DFT results

| Formula | Symmetry | Functional | Net magnetic moment [μB/atom] |
|---|---|---|---|
| La₃As₄ | Fdd2 | r²SCAN+rVV10 | 0.00 |